According to PBEsol, ordered Hf0.25Zr0.75TiGe in Amm2, no. 38 has a volume per atom of 17.5 A^3/atom.